According to HSE06, C₆H₄AgN₃O₃ (space group P-1) has a calculated minimum vertical gap between the valence and conduction bands of 3.37 eV and a calculated E_gap with SO coupling of 3.25 eV.
According to r2SCAN, TaCo₄Al₃ intermetallic (space group I4/mmm) has an optical reflectivity R at 450 nm of 47 %, an optical reflectivity R at 550 nm of 44 %, an optical reflectivity R at 633 nm of 46 % and an optical reflectivity R at 650 nm of 46 %.
According to r2SCAN, Nb4WGe3 (space group I4/mcm) has a lightness in the CIE L*a*b* color space of 79, a colour parameter a* of 1, a CIELAB b* of 3 and a CIELAB chroma of 3.
At the r2SCAN level, Fe₃Ni intermetallic (space group P4/mmm) shows a spectral width of the indefinite-permittivity range of 0.00 eV and an average interband ε₂ between 800 and 2500 nm of 27.
According to r2SCAN, Ti₅Mn₄Ga intermetallic (space group P4/mmm) has an interband imaginary permittivity ε″ at 0.5 eV of 39, an interband imaginary permittivity ε″ at 0.75 eV of 35, an interband imaginary permittivity ε″ at 1 eV of 35, an interband imaginary permittivity ε″ at 1.25 eV of 26, an interband imaginary permittivity ε″ at 1.5 eV of 25 and an interband imaginary permittivity ε″ at 2 eV of 25.
At the r2SCAN+rVV10 level, Ba6Bi2PTe (space group P21/c) shows an occupation n_3p per P atom of 5.0, a P 3p-band center vs. EF (occupied states) of -2.06 eV, an occupation n_5s per Te atom of 1.9, a Te 5s-band center vs. EF (occupied states) of -11.47 eV, an occupation n_5p per Te atom of 5.4 and a Te 5p-band center vs. EF (occupied states) of -3.34 eV.
According to r2SCAN+rVV10, lanthanum yttrium telluride (LaY₄Te₅) (space group Immm) has an elastic constant C11 of 101 GPa, an elastic constant C12 of 15.6 GPa, an elastic constant C13 of 82.3 GPa, an elastic constant C22 of 169 GPa, an elastic constant C23 of 15.7 GPa and an elastic constant C33 of 104 GPa.
According to r2SCAN with spin–orbit coupling, SrGa12O19 (space group P63mc) has a r2SCAN-calculated gap including spin-orbit effects of 2.89 eV.
At the r2SCAN level, barium niobium oxide (Ba₃Nb₂O₇) (space group I4/mmm) shows a density of states at the Fermi level of 0.23 per eV per atom.
At the r2SCAN level, La₅MgAl₃ intermetallic (space group P6₃/mcm) shows a plasma energy of 2.21 eV, a square root of the mean-square Fermi velocity of 2.26 ×10⁵ m/s, a resistivity–mean free path product (ρλ) of 25.2 ×10⁻¹⁶ Ω m², a minimum plasma energy ħω_p of 2.04 eV, a plasma frequency along the direction where it is highest of 2.50 eV and a figure of merit ρλ along the optimal transport axis of 20.0 ×10⁻¹⁶ Ω m².
At the r2SCAN level, rubidium molybdenum nitride (Rb₃MoN₃) (space group Cmcm) shows a conduction-band effective mass along c of 0.23 mₑ, an effective electron mass in the b direction of 2.5 mₑ and an effective electron mass in the a direction of 2.5 mₑ.
At the HSE06 level, yttrium scandium vanadium oxide (Y₂ScVO₆) (space group R3) shows a calculated E_gap of 3.09 eV.